DFT results

Compound & Space group & Functional & Volume [Å³ per atom] \\
\hline
CeIrCoO6 & P312 & hybrid DFT (HSE06) & 11.7 \\
trigonal PdNiBa$_2$O$_6$ & P-3m1, trigonal & DFT-PBEsol & 13.8 \\
tetragonal Pd$_4$Zr$_3$As$_4$ & I-42m, tetragonal & HISS & 19.9 \\
monoclinic CdGe$_2$Br$_6$ & C2/m, monoclinic & SCAN+rVV10 & 29.1 \\
Ba3SiO & Imma & WC & 29.7 \\
trigonal ZnMg$_5$S$_2$Te$_4$ & P3m1, trigonal & PET-OMAD-S (machine-learned potential) & 28.6 \\
Na2LiSb & F-43m & r2SCAN+D3(BJ) & 22.2 \\
hexagonal CuPtTa & P-6m2, hexagonal & EAM (force field) & 15.0 \\